First-principles data

compound & symmetry & system & theory & remark & result & measured \\
\hline
Cs2TaBr4I2 & I4/mmm, No. 139 & - & PBEsol & - & average volume per atom 36.2 A^3/atom & - \\
LiGaO2(110) surface & I-42d, No. 122 & 4.7 Å slab & r2SCAN & - & theoretical electronic band gap 3.08 eV & bulk LiGaO2 (orthorhombic, Pna21): band gap 5.6 eV \\
Hf3N & R-3c, No. 167 & - & r2SCAN+SOC & doubtful: it includes the strain energy of another functional's geometry & heat of formation -1.03 eV/atom & - \\
Fr2SnI4 & I4/mmm & (100) surface, 6.1 Å film & HSE06 & - & E_surf 0.05 J/m² & - \\
ZrSnS3Se & Pmn21, No. 31 & two-dimensional structure, 5L & HISS+SOC & doubtful & E_vac − E_CBM 6.05 eV & - \\
In2TeSe & P63mc, No. 186 & - & GW (G0W0@r2SCAN) & - & theoretical electronic band gap 1.09 eV & - \\
Ru3Ir2Co & P-3m1, No. 164 & - & PBEsol+DMFT & - & largest paramagnetic-state d-shell local moment at long times 0.623 μB; largest instantaneous d-shell magnetic moment 1.623 μB; quasi-particle mass in units of the bare band mass 1.439 & - \\
KBaTa2O6 & Fm-3m, No. 225 & neutral N interstitial (N_i), 30 atoms per supercell & HSE06 & - & average DOS within approximately ±0.4 eV of the Fermi level 0.122 states/eV per atom & - \\
Ta3Mo8 & C2/m & (110) surface, 8.3 Å film & HSE06 & - & work function Φ 3.95 eV & - \\
Cd2Zn5Te7 & R3m, No. 160 & - & revPBE0 & - & theoretical max. energy gap near EF 2.527 eV; theoretical E_LUMO − E_HOMO 2.527 eV & - \\
Pb3SnSe3Te & P4mm & (110) surface, 9.4 Å film & WC & doubtful: it includes the strain energy of another functional's geometry & E_surf 0.32 J/m² & - \\
BaAg2Sb2(110) surface & P4/nmm, No. 129 & 9.5 Å slab & r2SCAN+SOC & - & average DOS within approximately ±0.2 eV of the Fermi level 0.449 states/eV per atom & - \\
infinite-layer SrCuO2 & - & Ge on the Cu site (Ge_Cu), site fraction 1/8 & r2SCAN+SOC & doubtful & substitution energy E_sub -1.19 eV & - \\
CuAlSeTe & I212121, No. 24 & Bi on the Se site (Bi_Se), site fraction 1/8 & r2SCAN+rVV10+SOC & - & substitution energy E_sub 2.46 eV & - \\
TiRh2Al8 & Immm, No. 71 & - & r2SCAN & - & average DOS within approximately ±0.4 eV of the Fermi level 0.328 states/eV per atom & - \\
ScZn2BiO6 & R3 & Cu substituting for Zn (site 2 of 2), 1 in 8 & r2SCAN+D3(BJ) & - & total spin moment per cell 1 μB; largest on-site spin moment 0.671 μB & - \\
CrAlF6 & R-3 & (11-20) surface, 7.4 Å film & HSE06 & - & largest on-site spin moment 2.568 μB & - \\
CsCl-type CoSi & Pm-3m, No. 221 & - & WC & - & average DOS within approximately ±0.4 eV of the Fermi level 0.692 states/eV per atom; spin polarisation of the electronic states near the Fermi level -37.15 %; largest on-site spin moment 0.486 μB & - \\
Sr2Zn2GeSn & P-6m2, No. 187 & - & PBEsol & - & heat of formation -0.53 eV/atom & - \\
Co3PtNi2 & I41/amd & - & EAM (force field) & - & Voigt–Reuss–Hill shear modulus 62.87 GPa; Young's modulus (Voigt–Reuss–Hill average) 169.8 GPa; C11 237.1 GPa; C12 167.1 GPa; C13 168.4 GPa; C33 223.2 GPa & - \\
MnAlSi & Pnma & (010) surface, 9.1 Å film & LDA & doubtful: it includes the strain energy of another functional's geometry & E_surf 2.80 J/m² & - \\
Rb2TeBr4I2 & I4/m, No. 87 & neutral vacancy on the Te sublattice (V_Te), 36-site supercell, all Δμ = 0 relative to the elemental phases & GAM & doubtful: it includes the strain energy of another functional's geometry & defect formation enthalpy ΔHf 2.16 eV & - \\
FeSi & Pm-3m & - & MS-PBEl & - & average DOS within approximately ±0.4 eV of the Fermi level 0.284 states/eV per atom & - \\
Hf2Ti3Al2C3 & R-3m & neutral C vacancy (next to 6 Ti), 40-atom cell, from the pure elements & r2SCAN & - & defect formation enthalpy ΔHf 3.40 eV & - \\